Simulation summary

C substituting for Si at the coincidence interface of C54 TiSi2(001) with Ru(0001), substituting on the most compressed Si site, one solute atom per 0.79 nm², matched at 1:3 surface cells, rotated by 29.9°, Ru strained by 2% and 1.4%, with a the shortest axis and c the longest
functional: DFT-r2SCAN
remark: not checked against measurements; an idealized interface, with no sites tried inside the Ru
segregation energy from its most stable form, off the lattice sites beside an empty Si site, in bulk TiSi2 (negative if bound): -0.19 eV